DFT results

Calculations on ZnMnSe<sub>2</sub> in P-4m2 with rVV10 (remark: not the ground state) yield a net magnetization of 1.25 Bohr magnetons per atom. With HSE, we obtain for Pt<sub>2</sub>Co<sub>3</sub>Fe in P2/m a net magnetization of 1.79 Bohr magnetons per atom. With r²SCAN+rVV10, we obtain for Mn3Al in Fm-3m (remark: not the ground state) a net magnetization of 2.65 Bohr magnetons per atom. Calculations on Ir<sub>9</sub>Fe<sub>2</sub>Cr in P-3m1 with BLYP yield a net magnetization of 0.57 Bohr magnetons per atom. With PBEsol+SOC, we obtain for NiCo<sub>4</sub>Sc<sub>5</sub> in P4/mmm a net magnetization of 0.10 Bohr magnetons per atom. With GGA-PBEsol, we obtain for ZnRhF6 in R-3 (+2.4% biaxial strain in the (0001) plane, other dimensions held) a net magnetization of 0.12 Bohr magnetons per atom. Measurements on unstrained MnB2 (AlB2 type, P6/mmm) find a saturation moment per atom of 0.0833 μB (bulk magnetic measurements). With EV93, we obtain for AlB2-type manganese diboride in P6/mmm (+0.75% uniaxial strain along [1-100]) a net magnetization of 0.00 Bohr magnetons per atom. Calculations on InTi<sub>3</sub>O in Pm-3m with r²SCAN yield a net magnetization of 0.61 Bohr magnetons per atom. With vdW-DF-cx, we obtain for VMgCaI<sub>6</sub> in P312 a net magnetization of 0.33 Bohr magnetons per atom. With HSE, we obtain for Au<sub>4</sub>Cr in C2/m (+4.5% biaxial strain in the (001) plane, other dimensions held) a net magnetization of 0.00 Bohr magnetons per atom. Calculations on LiFeF6 in P312 (on the lattice of LiRuF6) with BLYP yield a net magnetization of 0.38 Bohr magnetons per atom. Calculations on CuNi<sub>2</sub>Ta in I4/mmm (on the lattice of HfNi2Cu) with r²SCAN-L yield a net magnetization of 0.00 Bohr magnetons per atom.